Relaxed structures from a DFT study of interstitial N at the Σ5 (210)[001] symmetric tilt grain boundary in fcc Cu; one N atom per 0.14 nm² of boundary, pulled along its normal at 0 K with the lateral lattice held, 30-site bicrystal 3.6 Å across at its narrowest with boundaries 12 Å apart

They can include metastable forms, forms that only their symmetry keeps from distorting, and reference structures, such as a clean host or a free molecule. Many lattices were held, and may come from another functional. Learned potentials proposed many of the starting structures, and made any amorphous part.

A periodic cell (30 Cu and 2 N atoms), relaxed in PBEsol with the lattice held, which leaves a tensile stress of 15.7 GPa along z:
32
Lattice="3.5692 0 0 -1.7846 3.9905 0 0 0 31.2944" pbc="T T T"
Cu 0.876 2.226 1.952
Cu 2.659 0.692 3.119
Cu -0.911 3.085 3.84
Cu 0.875 1.533 4.711
Cu 0.877 3.925 5.628
Cu -0.908 2.351 6.499
Cu 0.877 0.775 7.351
Cu 0.877 3.189 8.259
Cu 2.662 1.613 9.111
Cu 0.877 0.04 9.982
Cu 0.879 2.432 10.899
Cu 2.665 0.879 11.77
Cu -0.906 3.271 12.492
Cu 0.878 1.738 13.664
N 0.878 1.78 15.632
Cu 2.663 1.813 15.634
Cu 0.878 1.737 17.6
Cu -0.906 3.271 18.765
Cu 2.664 0.878 19.487
Cu 0.879 2.431 20.359
Cu 0.877 0.039 21.274
Cu 2.661 1.612 22.146
Cu 0.877 3.189 22.999
Cu 0.878 0.776 23.906
Cu -0.908 2.352 24.758
Cu 0.877 3.925 25.629
Cu 0.875 1.534 26.546
Cu -0.91 3.086 27.417
Cu 2.66 0.694 28.139
Cu 0.875 2.226 29.31
Cu -0.909 2.151 31.28
N 0.875 2.183 31.279

A periodic cell (30 Cu and 2 N atoms), relaxed in PBEsol with the lattice held, which leaves a tensile stress of 16.9 GPa along z:
32
Lattice="3.5692 0 0 -1.7846 3.9905 0 0 0 32.0336" pbc="T T T"
Cu 0.876 2.228 1.969
Cu 2.661 0.701 3.24
Cu -0.91 3.084 3.966
Cu 0.875 1.528 4.853
Cu 0.878 3.92 5.777
Cu -0.907 2.343 6.662
Cu 0.879 0.766 7.529
Cu 0.878 3.177 8.445
Cu 2.663 1.6 9.313
Cu 0.879 0.023 10.198
Cu 0.881 2.414 11.123
Cu 2.667 0.858 12.011
Cu -0.903 3.24 12.735
Cu 0.881 1.723 14.012
N 0.88 1.753 16.002
Cu 2.665 1.777 16.003
Cu 0.88 1.726 17.992
Cu -0.905 3.252 19.261
Cu 2.665 0.869 19.985
Cu 0.879 2.425 20.873
Cu 0.877 0.034 21.797
Cu 2.661 1.61 22.682
Cu 0.877 3.187 23.548
Cu 0.877 0.776 24.465
Cu -0.908 2.353 25.332
Cu 0.876 3.93 26.218
Cu 0.874 1.538 27.141
Cu -0.912 3.094 28.029
Cu 2.658 0.71 28.754
Cu 0.875 2.233 30.022
Cu -0.909 2.178 32.013
N 0.875 2.204 32.013

A periodic cell (30 Cu and 2 N atoms), relaxed in PBEsol with the lattice held, which leaves a tensile stress of 17.7 GPa along z:
32
Lattice="3.5692 0 0 -1.7846 3.9905 0 0 0 32.7729" pbc="T T T"
Cu 0.874 2.205 1.987
Cu 2.658 0.724 3.379
Cu -0.912 3.099 4.118
Cu 0.874 1.534 5.015
Cu 0.876 3.928 5.94
Cu -0.908 2.35 6.837
Cu 0.877 0.771 7.714
Cu 0.877 3.18 8.636
Cu 2.662 1.602 9.514
Cu 0.877 0.023 10.41
Cu 0.88 2.416 11.336
Cu 2.666 0.852 12.233
Cu -0.905 3.226 12.972
Cu 0.88 1.743 14.361
N 0.879 1.758 16.365
Cu 2.664 1.778 16.365
Cu 0.879 1.743 18.37
Cu -0.903 3.232 19.76
Cu 2.668 0.857 20.498
Cu 0.881 2.421 21.396
Cu 0.879 0.027 22.319
Cu 2.662 1.606 23.216
Cu 0.878 3.185 24.094
Cu 0.878 0.775 25.017
Cu -0.907 2.353 25.895
Cu 0.877 3.932 26.791
Cu 0.874 1.538 27.715
Cu -0.911 3.102 28.612
Cu 2.659 0.728 29.352
Cu 0.874 2.208 30.749
Cu -0.911 2.173 32.755
N 0.874 2.193 32.754

A periodic cell (30 Cu and 2 N atoms), relaxed in PBEsol with the lattice held, which leaves a tensile stress of 14.1 GPa along z:
32
Lattice="3.5692 0 0 -1.7846 3.9905 0 0 0 33.5121" pbc="T T T"
Cu 0.878 0.071 1.919
Cu 2.661 0.658 3.683
Cu -0.908 3.123 4.463
Cu 0.878 1.516 5.317
Cu 0.877 3.919 6.21
Cu -0.906 2.338 7.042
Cu 0.878 0.772 7.933
Cu 0.877 3.18 8.777
Cu 2.661 1.614 9.667
Cu 0.877 0.033 10.5
Cu 0.877 2.436 11.392
Cu 2.663 0.828 12.246
Cu -0.906 3.293 13.026
Cu 0.877 3.879 14.789
Cu -0.908 3.865 16.732
N 0.877 3.88 16.732
Cu 0.877 3.881 18.675
Cu -0.906 3.297 20.44
Cu 2.662 0.832 21.22
Cu 0.876 2.439 22.074
Cu 0.877 0.037 22.966
Cu 2.66 1.618 23.798
Cu 0.876 3.185 24.689
Cu 0.877 0.777 25.533
Cu -0.907 2.344 26.424
Cu 0.877 3.925 27.257
Cu 0.877 1.522 28.148
Cu -0.909 3.13 29.003
Cu 2.66 0.665 29.783
Cu 0.878 0.072 31.546
N 0.877 0.071 33.489
Cu 2.662 0.086 33.489

A periodic cell (30 Cu and 2 N atoms), relaxed in PBEsol with the lattice held, which leaves a tensile stress of 15.6 GPa along z:
32
Lattice="3.5692 0 0 -1.7846 3.9905 0 0 0 34.2513" pbc="T T T"
Cu 0.877 0.129 1.933
Cu 2.659 0.66 3.796
Cu -0.909 3.131 4.602
Cu 0.877 1.52 5.463
Cu 0.877 3.923 6.362
Cu -0.907 2.343 7.209
Cu 0.878 0.775 8.108
Cu 0.877 3.183 8.964
Cu 2.661 1.616 9.864
Cu 0.877 0.035 10.711
Cu 0.877 2.438 11.609
Cu 2.664 0.827 12.471
Cu -0.906 3.298 13.276
Cu 0.877 3.828 15.14
Cu -0.907 3.816 17.1
N 0.877 3.829 17.1
Cu 0.877 3.828 19.06
Cu -0.905 3.297 20.924
Cu 2.664 0.826 21.73
Cu 0.877 2.437 22.591
Cu 0.878 0.033 23.489
Cu 2.661 1.614 24.336
Cu 0.877 3.182 25.236
Cu 0.878 0.774 26.092
Cu -0.906 2.342 26.991
Cu 0.877 3.923 27.838
Cu 0.877 1.519 28.737
Cu -0.909 3.131 29.598
Cu 2.66 0.66 30.403
Cu 0.877 0.128 32.265
N 0.877 0.128 34.224
Cu 2.661 0.141 34.224

A periodic cell (30 Cu and 2 N atoms), relaxed in PBEsol with the lattice held, which leaves a tensile stress of 16.1 GPa along z:
32
Lattice="3.5692 0 0 -1.7846 3.9905 0 0 0 34.9906" pbc="T T T"
Cu 0.881 0.241 1.935
Cu 2.662 0.662 3.926
Cu -0.907 3.134 4.773
Cu 0.88 1.52 5.618
Cu 0.879 3.925 6.52
Cu -0.904 2.343 7.377
Cu 0.88 0.774 8.278
Cu 0.88 3.183 9.141
Cu 2.663 1.614 10.041
Cu 0.88 0.032 10.898
Cu 0.88 2.437 11.801
Cu 2.666 0.823 12.642
Cu -0.902 3.295 13.496
Cu 0.88 3.698 15.509
Cu -0.904 3.688 17.471
N 0.88 3.697 17.471
Cu 0.88 3.699 19.434
Cu -0.902 3.295 21.444
Cu 2.667 0.823 22.297
Cu 0.88 2.437 23.138
Cu 0.881 0.032 24.041
Cu 2.664 1.614 24.898
Cu 0.88 3.183 25.799
Cu 0.881 0.774 26.661
Cu -0.903 2.343 27.562
Cu 0.88 3.925 28.419
Cu 0.88 1.52 29.321
Cu -0.906 3.135 30.167
Cu 2.663 0.663 31.013
Cu 0.881 0.241 32.999
N 0.88 0.243 34.962
Cu 2.665 0.252 34.962

A periodic cell (30 Cu and 2 N atoms), relaxed in PBEsol with the lattice held, which leaves a tensile stress of 14.7 GPa along z:
32
Lattice="3.5692 0 0 -1.7846 3.9905 0 0 0 33.1425" pbc="T T T"
Cu 0.877 0.992 1.586
Cu 2.659 1.188 3.436
Cu -0.909 3.631 4.224
Cu 0.876 2 5.069
Cu 2.661 0.386 5.972
Cu -0.907 2.78 6.81
Cu 0.877 1.194 7.701
Cu 0.877 3.584 8.557
Cu 2.661 1.998 9.446
Cu 0.878 0.4 10.286
Cu 0.877 2.779 11.188
Cu 2.664 1.147 12.03
Cu -0.905 3.591 12.825
Cu 0.877 3.778 14.678
Cu -0.907 3.63 16.607
N 0.878 3.639 16.621
Cu 0.878 3.502 18.569
Cu -0.906 2.71 20.351
Cu 2.663 0.232 21.146
Cu 0.877 1.821 22.014
Cu -0.908 3.389 22.908
Cu 2.661 0.96 23.739
Cu 0.876 2.514 24.634
Cu 0.877 0.084 25.507
Cu 2.662 1.634 26.356
Cu 0.877 3.193 27.226
Cu 0.875 0.777 28.139
Cu -0.91 2.31 28.993
Cu 0.875 3.888 29.728
Cu 0.876 1.365 30.842
N 0.876 1.149 32.795
Cu 2.66 1.129 32.771

A periodic cell (30 Cu and 2 N atoms), relaxed in PBEsol with the lattice held, which leaves a tensile stress of 15.7 GPa along z:
32
Lattice="3.5692 0 0 -1.7846 3.9905 0 0 0 32.9577" pbc="T T T"
Cu 0.875 1.176 1.651
Cu 2.659 1.641 3.567
Cu 0.874 0.119 4.377
Cu 0.876 2.495 5.244
Cu 2.661 0.903 6.145
Cu -0.907 3.315 6.987
Cu 0.877 1.74 7.889
Cu 2.661 0.159 8.77
Cu -0.908 2.58 9.628
Cu 0.877 1.002 10.508
Cu 0.879 3.396 11.427
Cu 2.664 1.844 12.29
Cu 0.879 0.245 13.024
Cu 0.879 2.711 14.194
Cu -0.906 2.779 16.152
N 0.878 2.768 16.175
Cu 0.878 2.78 18.13
Cu -0.905 2.315 20.046
Cu 0.879 3.838 20.856
Cu 0.877 1.462 21.723
Cu -0.908 3.054 22.624
Cu 2.66 0.642 23.466
Cu 0.876 2.218 24.368
Cu -0.908 3.799 25.249
Cu 2.661 1.378 26.107
Cu 0.875 2.956 26.987
Cu 0.874 0.562 27.906
Cu -0.912 2.114 28.769
Cu 0.874 3.713 29.503
Cu 0.874 1.249 30.674
Cu 2.659 1.177 32.632
N 0.875 1.189 32.655

A periodic cell (30 Cu and 2 N atoms), relaxed in RPBE with the lattice held, which leaves a compressive stress of 5.4 GPa along z:
32
Lattice="3.6793 0 0 -1.8397 4.1136 0 0 0 25.4016" pbc="T T T"
Cu 0.916 0.233 0.001
N 0.916 4.08 0.005
Cu 0.915 2.54 1.26
Cu 2.755 0.896 1.894
Cu -0.925 3.35 2.785
Cu 0.914 1.681 3.56
Cu 2.754 0.046 4.348
Cu -0.925 2.496 5.164
Cu 0.915 0.827 5.957
Cu 0.915 3.273 6.751
Cu 2.754 1.604 7.544
Cu -0.925 4.054 8.361
Cu 0.915 2.419 9.148
Cu 2.755 0.75 9.924
Cu -0.925 3.204 10.814
Cu 0.914 1.561 11.448
N 0.916 0.023 12.706
Cu 0.916 3.87 12.701
Cu 0.917 1.564 13.961
Cu -0.923 3.208 14.594
Cu 2.756 0.754 15.486
Cu 0.917 2.422 16.261
Cu -0.922 4.057 17.048
Cu 2.757 1.607 17.865
Cu 0.917 3.276 18.657
Cu 0.917 0.831 19.452
Cu -0.923 2.499 20.245
Cu 2.757 0.05 21.061
Cu 0.917 1.684 21.849
Cu -0.922 3.353 22.625
Cu 2.757 0.899 23.515
Cu 0.918 2.542 24.149

A periodic cell (30 Cu and 2 N atoms), relaxed in RPBE with the lattice held, which leaves a compressive stress of 0.1 GPa along z:
32
Lattice="3.6793 0 0 -1.8397 4.1136 0 0 0 26.1636" pbc="T T T"
Cu 0.913 0.178 0
N 0.914 3.999 0.006
Cu 0.914 2.475 1.295
Cu 2.753 0.813 1.961
Cu -0.926 3.275 2.884
Cu 0.914 1.627 3.659
Cu 2.754 0.004 4.484
Cu -0.925 2.469 5.322
Cu 0.914 0.818 6.131
Cu 0.915 3.276 6.958
Cu 2.754 1.625 7.767
Cu -0.924 4.09 8.605
Cu 0.915 2.468 9.43
Cu 2.755 0.82 10.205
Cu -0.924 3.283 11.128
Cu 0.915 1.622 11.793
N 0.915 0.099 13.085
Cu 0.915 3.921 13.086
Cu 0.915 1.622 14.378
Cu -0.924 3.284 15.043
Cu 2.755 0.822 15.966
Cu 0.915 2.47 16.741
Cu -0.924 4.094 17.566
Cu 2.754 1.629 18.404
Cu 0.915 3.281 19.213
Cu 0.915 0.823 20.04
Cu -0.925 2.474 20.849
Cu 2.753 0.009 21.687
Cu 0.914 1.633 22.512
Cu -0.926 3.281 23.288
Cu 2.753 0.818 24.209
Cu 0.914 2.479 24.875

A periodic cell (30 Cu and 2 N atoms), relaxed in RPBE with the lattice held, which leaves a tensile stress of 4.2 GPa along z:
32
Lattice="3.6793 0 0 -1.8397 4.1136 0 0 0 26.9256" pbc="T T T"
Cu 0.918 0.141 0
N 0.918 3.936 0
Cu 0.919 2.437 1.331
Cu 2.758 0.76 2.034
Cu -0.921 3.225 2.982
Cu 0.918 1.589 3.757
Cu 0.918 4.086 4.619
Cu -0.921 2.446 5.477
Cu 0.919 0.805 6.302
Cu 0.919 3.27 7.159
Cu 2.759 1.63 7.985
Cu -0.92 4.104 8.841
Cu 0.919 2.486 9.704
Cu 2.759 0.85 10.482
Cu -0.92 3.317 11.422
Cu 0.919 1.642 12.132
Cu 0.919 3.951 13.447
N 0.919 0.156 13.477
Cu 0.919 1.665 14.794
Cu -0.92 3.341 15.493
Cu 2.759 0.876 16.447
Cu 0.919 2.509 17.22
Cu 0.92 0.009 18.081
Cu 2.759 1.647 18.941
Cu 0.918 3.286 19.766
Cu 0.919 0.818 20.622
Cu -0.922 2.458 21.448
Cu 0.917 4.095 22.306
Cu 0.917 1.596 23.168
Cu -0.922 3.231 23.944
Cu 2.757 0.764 24.893
Cu 0.918 2.439 25.594

A periodic cell (30 Cu and 2 N atoms), relaxed in RPBE with the lattice held, which leaves a tensile stress of 6.7 GPa along z:
32
Lattice="3.6793 0 0 -1.8397 4.1136 0 0 0 27.6877" pbc="T T T"
N 0.916 3.817 0.196
Cu 0.916 2.238 1.394
Cu 2.756 0.548 2.109
Cu -0.923 2.994 3.12
Cu 0.916 1.37 3.874
Cu 0.916 3.878 4.762
Cu -0.923 2.237 5.641
Cu 0.917 0.603 6.473
Cu 0.918 3.073 7.348
Cu 2.758 1.438 8.199
Cu -0.922 3.926 9.05
Cu 0.918 2.295 9.942
Cu 2.757 0.664 10.772
Cu -0.922 3.143 11.604
Cu 0.918 1.5 12.459
Cu 0.918 4.044 13.781
N 0.918 0.28 14.043
Cu 0.919 1.858 15.242
Cu -0.921 3.546 15.956
Cu 2.759 1.101 16.968
Cu 0.919 2.724 17.722
Cu 0.919 0.216 18.611
Cu 2.759 1.856 19.489
Cu 0.918 3.49 20.322
Cu 0.918 1.019 21.197
Cu -0.922 2.653 22.047
Cu 2.757 0.165 22.898
Cu 0.917 1.796 23.79
Cu -0.922 3.426 24.621
Cu 2.758 0.946 25.452
Cu 0.917 2.587 26.306
Cu 0.916 0.052 27.62

A periodic cell (30 Cu and 2 N atoms), relaxed in RPBE with the lattice held, which leaves a tensile stress of 5.8 GPa along z:
32
Lattice="3.6793 0 0 -1.8397 4.1136 0 0 0 28.4497" pbc="T T T"
N 0.913 3.12 0.374
Cu -0.927 3.277 0.421
Cu 0.912 1.543 1.56
Cu 0.913 4.012 2.294
Cu -0.928 2.357 3.255
Cu 0.911 0.723 4.05
Cu 0.912 3.229 4.919
Cu 2.751 1.594 5.774
Cu -0.927 4.071 6.625
Cu 0.912 2.433 7.491
Cu 2.752 0.805 8.324
Cu -0.927 3.293 9.179
Cu 0.912 1.639 10.064
Cu 2.753 0.027 10.925
Cu -0.928 2.505 11.651
Cu 0.913 0.918 12.629
Cu 2.755 0.825 14.647
N 0.916 0.983 14.599
Cu 0.917 2.558 15.786
Cu 0.916 0.088 16.52
Cu 2.756 1.744 17.48
Cu 0.918 3.379 18.275
Cu 0.917 0.872 19.144
Cu -0.923 2.507 19.999
Cu 2.756 0.03 20.85
Cu 0.916 1.668 21.716
Cu -0.924 3.296 22.549
Cu 2.756 0.808 23.404
Cu 0.916 2.462 24.289
Cu -0.924 4.074 25.15
Cu 2.756 1.595 25.876
Cu 0.915 3.183 26.854

A periodic cell (30 Cu and 2 N atoms), relaxed in RPBE with the lattice held, which leaves a tensile stress of 8.4 GPa along z:
32
Lattice="3.6793 0 0 -1.8397 4.1136 0 0 0 29.2118" pbc="T T T"
N 0.911 3.107 0.383
Cu -0.928 3.282 0.475
Cu 0.911 1.556 1.622
Cu 0.911 4.014 2.368
Cu -0.93 2.358 3.36
Cu 0.908 0.726 4.153
Cu 0.91 3.235 5.056
Cu 2.749 1.603 5.926
Cu -0.929 4.085 6.793
Cu 0.91 2.45 7.682
Cu 2.75 0.826 8.534
Cu -0.93 3.316 9.401
Cu 0.91 1.663 10.321
Cu 2.751 0.063 11.194
Cu -0.929 2.533 11.907
Cu 0.912 0.949 12.995
N 0.913 0.993 14.99
Cu 2.753 0.821 15.086
Cu 0.914 2.544 16.23
Cu 0.913 0.086 16.976
Cu 2.753 1.742 17.967
Cu 0.915 3.375 18.761
Cu 0.914 0.866 19.663
Cu -0.927 2.497 20.534
Cu 2.752 0.016 21.4
Cu 0.913 1.652 22.289
Cu -0.927 3.276 23.141
Cu 2.752 0.785 24.007
Cu 0.912 2.438 24.926
Cu -0.928 4.038 25.801
Cu 2.752 1.566 26.514
Cu 0.912 3.15 27.6

A periodic cell (30 Cu and 2 N atoms), relaxed in RPBE with the lattice held, which leaves a tensile stress of 10.5 GPa along z:
32
Lattice="3.6793 0 0 -1.8397 4.1136 0 0 0 29.9738" pbc="T T T"
N 0.92 3.105 0.392
Cu -0.92 3.293 0.533
Cu 0.918 1.586 1.684
Cu 0.919 4.037 2.453
Cu -0.921 2.38 3.464
Cu 0.918 0.747 4.261
Cu 0.919 3.254 5.194
Cu 2.759 1.624 6.077
Cu -0.92 4.107 6.962
Cu 0.92 2.473 7.871
Cu 2.759 0.849 8.741
Cu -0.921 3.338 9.622
Cu 0.92 1.687 10.565
Cu 2.76 0.091 11.458
Cu -0.92 2.555 12.165
Cu 0.92 0.974 13.365
N 0.921 1.005 15.379
Cu 2.761 0.817 15.521
Cu 0.922 2.524 16.671
Cu 0.921 0.073 17.44
Cu 2.762 1.731 18.451
Cu 0.923 3.364 19.249
Cu 0.921 0.856 20.182
Cu -0.919 2.486 21.065
Cu 2.76 0.003 21.95
Cu 0.921 1.636 22.858
Cu -0.919 3.26 23.729
Cu 2.761 0.77 24.61
Cu 0.92 2.422 25.552
Cu -0.92 4.018 26.446
Cu 2.76 1.554 27.152
Cu 0.921 3.136 28.352

A periodic cell (30 Cu and 2 N atoms), relaxed in RPBE with the lattice held, which leaves a tensile stress of 11.9 GPa along z:
32
Lattice="3.6793 0 0 -1.8397 4.1136 0 0 0 30.7359" pbc="T T T"
N 0.915 3.091 0.39
Cu -0.925 3.295 0.591
Cu 0.915 1.626 1.751
Cu 0.916 4.076 2.569
Cu -0.926 2.421 3.568
Cu 0.913 0.788 4.377
Cu 0.915 3.292 5.333
Cu 2.755 1.663 6.23
Cu 0.916 0.033 7.128
Cu 0.916 2.514 8.051
Cu 2.755 0.89 8.94
Cu -0.924 3.378 9.835
Cu 0.917 1.729 10.787
Cu 2.757 0.131 11.702
Cu -0.923 2.586 12.41
Cu 0.917 1.005 13.738
N 0.918 1.023 15.756
Cu 2.758 0.819 15.96
Cu 0.918 2.486 17.119
Cu 0.917 0.036 17.94
Cu 2.758 1.692 18.937
Cu 0.919 3.325 19.747
Cu 0.917 0.821 20.703
Cu -0.923 2.45 21.599
Cu 0.916 4.08 22.497
Cu 0.916 1.6 23.42
Cu -0.924 3.224 24.309
Cu 2.756 0.736 25.204
Cu 0.915 2.385 26.156
Cu -0.926 3.983 27.072
Cu 2.754 1.528 27.779
Cu 0.915 3.11 29.107

A periodic cell (30 Cu and 2 N atoms), relaxed in RPBE with the lattice held, which leaves a tensile stress of 10.1 GPa along z:
32
Lattice="3.6793 0 0 -1.8397 4.1136 0 0 0 31.4979" pbc="T T T"
Cu 0.915 2.303 1.972
Cu 2.754 0.725 3.124
Cu -0.927 3.197 3.849
Cu 0.913 1.599 4.728
Cu 0.915 4.06 5.663
Cu -0.925 2.438 6.541
Cu 0.915 0.813 7.405
Cu 0.915 3.299 8.323
Cu 2.754 1.674 9.187
Cu 0.915 0.052 10.065
Cu 0.916 2.514 11.001
Cu 2.756 0.916 11.879
Cu -0.924 3.387 12.603
Cu 0.915 1.813 13.756
N 0.915 1.858 15.738
Cu 2.755 1.897 15.737
Cu 0.916 1.817 17.72
Cu -0.923 3.397 18.872
Cu 2.758 0.924 19.597
Cu 0.918 2.522 20.475
Cu 0.916 0.06 21.411
Cu 2.756 1.683 22.289
Cu 0.916 3.308 23.153
Cu 0.916 0.822 24.071
Cu -0.923 2.447 24.934
Cu 0.916 4.069 25.813
Cu 0.915 1.607 26.748
Cu -0.925 3.206 27.627
Cu 2.755 0.734 28.351
Cu 0.916 2.307 29.505
Cu -0.924 2.225 31.486
N 0.915 2.263 31.486

A periodic cell (30 Cu and 2 N atoms), relaxed in RPBE with the lattice held, which leaves a tensile stress of 11.3 GPa along z:
32
Lattice="3.6793 0 0 -1.8397 4.1136 0 0 0 32.26" pbc="T T T"
Cu 0.917 2.301 1.995
Cu 2.758 0.737 3.252
Cu -0.923 3.199 3.976
Cu 0.918 1.6 4.868
Cu 0.92 4.062 5.82
Cu -0.919 2.437 6.712
Cu 0.92 0.811 7.591
Cu 0.92 3.297 8.522
Cu 2.759 1.671 9.4
Cu 0.92 0.046 10.292
Cu 0.922 2.508 11.244
Cu 2.763 0.91 12.136
Cu -0.918 3.374 12.859
Cu 0.92 1.804 14.113
N 0.92 1.834 16.119
Cu 2.759 1.861 16.119
Cu 0.92 1.811 18.125
Cu -0.92 3.383 19.379
Cu 2.76 0.919 20.102
Cu 0.92 2.518 20.995
Cu 0.918 0.056 21.946
Cu 2.757 1.681 22.838
Cu 0.917 3.306 23.716
Cu 0.918 0.821 24.647
Cu -0.923 2.447 25.526
Cu 0.916 4.071 26.418
Cu 0.914 1.609 27.369
Cu -0.926 3.208 28.262
Cu 2.755 0.745 28.985
Cu 0.917 2.31 30.243
Cu -0.921 2.255 32.248
N 0.918 2.283 32.249

A periodic cell (30 Cu and 2 N atoms), relaxed in RPBE with the lattice held, which leaves a tensile stress of 12.2 GPa along z:
32
Lattice="3.6793 0 0 -1.8397 4.1136 0 0 0 33.022" pbc="T T T"
Cu 0.914 2.296 2.016
Cu 2.751 0.755 3.387
Cu -0.93 3.209 4.12
Cu 0.911 1.604 5.025
Cu 0.914 4.069 5.982
Cu -0.925 2.443 6.887
Cu 0.915 0.816 7.779
Cu 0.915 3.302 8.72
Cu 2.754 1.676 9.611
Cu 0.916 0.049 10.517
Cu 0.919 2.514 11.473
Cu 2.759 0.91 12.379
Cu -0.921 3.363 13.111
Cu 0.918 1.82 14.48
N 0.918 1.834 16.503
Cu 2.757 1.855 16.503
Cu 0.918 1.821 18.525
Cu -0.921 3.364 19.897
Cu 2.76 0.911 20.628
Cu 0.919 2.516 21.535
Cu 0.916 0.051 22.491
Cu 2.755 1.678 23.397
Cu 0.916 3.305 24.288
Cu 0.916 0.82 25.228
Cu -0.924 2.446 26.121
Cu 0.914 4.073 27.026
Cu 0.912 1.608 27.982
Cu -0.928 3.213 28.888
Cu 2.752 0.759 29.62
Cu 0.915 2.297 30.993
Cu -0.925 2.263 33.016
N 0.915 2.284 33.015

A periodic cell (30 Cu and 2 N atoms), relaxed in RPBE with the lattice held, which leaves a tensile stress of 10.4 GPa along z:
32
Lattice="3.6793 0 0 -1.8397 4.1136 0 0 0 34.5461" pbc="T T T"
Cu 0.904 0.145 1.972
Cu 2.741 0.702 3.822
Cu -0.938 3.259 4.626
Cu 0.903 1.594 5.503
Cu 0.902 4.069 6.423
Cu -0.936 2.437 7.278
Cu 0.904 0.823 8.199
Cu 0.902 3.304 9.063
Cu 2.741 1.689 9.985
Cu 0.903 0.058 10.839
Cu 0.903 2.532 11.761
Cu 2.744 0.867 12.637
Cu -0.936 3.423 13.44
Cu 0.902 3.99 15.283
Cu -0.937 3.981 17.265
N 0.902 3.994 17.265
Cu 0.902 3.99 19.247
Cu -0.935 3.428 21.091
Cu 2.744 0.872 21.895
Cu 0.903 2.537 22.771
Cu 0.903 0.063 23.692
Cu 2.742 1.695 24.547
Cu 0.903 3.309 25.467
Cu 0.904 0.828 26.332
Cu -0.936 2.443 27.253
Cu 0.902 4.074 28.108
Cu 0.903 1.6 29.028
Cu -0.938 3.265 29.905
Cu 2.742 0.708 30.709
Cu 0.904 0.146 32.554
N 0.903 0.138 34.536
Cu 2.743 0.153 34.536

A periodic cell (30 Cu and 2 N atoms), relaxed in RPBE with the lattice held, which leaves a tensile stress of 11.4 GPa along z:
32
Lattice="3.6793 0 0 -1.8397 4.1136 0 0 0 35.3082" pbc="T T T"
Cu 0.903 0.206 1.987
Cu 2.738 0.699 3.944
Cu -0.941 3.26 4.782
Cu 0.901 1.592 5.658
Cu 0.9 4.067 6.584
Cu -0.938 2.435 7.453
Cu 0.902 0.818 8.38
Cu 0.9 3.3 9.258
Cu 2.74 1.685 10.184
Cu 0.901 0.053 11.054
Cu 0.901 2.527 11.979
Cu 2.741 0.859 12.855
Cu -0.937 3.419 13.693
Cu 0.902 3.914 15.647
Cu -0.939 3.906 17.642
N 0.901 3.917 17.642
Cu 0.902 3.914 19.637
Cu -0.935 3.422 21.599
Cu 2.743 0.862 22.439
Cu 0.901 2.531 23.315
Cu 0.902 0.056 24.24
Cu 2.74 1.687 25.11
Cu 0.901 3.304 26.037
Cu 0.902 0.821 26.913
Cu -0.937 2.437 27.84
Cu 0.901 4.068 28.71
Cu 0.902 1.593 29.636
Cu -0.939 3.261 30.512
Cu 2.74 0.701 31.349
Cu 0.903 0.206 33.304
N 0.902 0.202 35.3
Cu 2.742 0.213 35.301

A periodic cell (30 Cu and 2 N atoms), relaxed in RPBE with the lattice held, which leaves a tensile stress of 11.5 GPa along z:
32
Lattice="3.6793 0 0 -1.8397 4.1136 0 0 0 36.0702" pbc="T T T"
Cu 0.907 0.353 1.976
Cu 2.739 0.7 4.114
Cu -0.941 3.255 5.011
Cu 0.901 1.587 5.855
Cu 0.9 4.062 6.783
Cu -0.937 2.43 7.665
Cu 0.902 0.811 8.587
Cu 0.901 3.297 9.47
Cu 2.741 1.678 10.391
Cu 0.903 0.046 11.272
Cu 0.902 2.521 12.2
Cu 2.744 0.852 13.05
Cu -0.935 3.408 13.935
Cu 0.898 3.779 16.034
Cu -0.94 3.772 18.027
N 0.9 3.78 18.026
Cu 0.899 3.781 20.019
Cu -0.934 3.415 22.123
Cu 2.744 0.858 23.011
Cu 0.903 2.527 23.86
Cu 0.903 0.052 24.788
Cu 2.742 1.684 25.669
Cu 0.903 3.302 26.591
Cu 0.903 0.818 27.472
Cu -0.936 2.435 28.396
Cu 0.902 4.069 29.277
Cu 0.903 1.593 30.207
Cu -0.939 3.263 31.051
Cu 2.74 0.706 31.943
Cu 0.907 0.352 34.063
N 0.907 0.352 36.055
Cu 2.746 0.359 36.055

A periodic cell (30 Cu and 2 N atoms), relaxed in RPBE with the lattice held, which leaves a tensile stress of 12.4 GPa along z:
32
Lattice="3.6793 0 0 -1.8397 4.1136 0 0 0 33.2125" pbc="T T T"
Cu 0.917 2.294 2.013
Cu 2.753 0.765 3.414
Cu -0.928 3.217 4.148
Cu 0.914 1.611 5.057
Cu 0.916 4.076 6.014
Cu -0.922 2.449 6.922
Cu 0.917 0.823 7.817
Cu 0.917 3.308 8.758
Cu 2.757 1.682 9.653
Cu 0.918 0.055 10.561
Cu 0.92 2.52 11.518
Cu 2.76 0.913 12.427
Cu -0.92 3.366 13.162
Cu 0.919 1.836 14.563
N 0.918 1.843 16.59
Cu 2.758 1.864 16.591
Cu 0.918 1.834 18.617
Cu -0.921 3.355 20.021
Cu 2.759 0.903 20.755
Cu 0.919 2.51 21.663
Cu 0.916 0.046 22.62
Cu 2.756 1.673 23.528
Cu 0.915 3.299 24.424
Cu 0.916 0.815 25.364
Cu -0.924 2.441 26.26
Cu 0.914 4.069 27.168
Cu 0.911 1.603 28.125
Cu -0.929 3.21 29.033
Cu 2.752 0.758 29.768
Cu 0.918 2.285 31.174
Cu -0.922 2.258 33.199
N 0.918 2.279 33.199
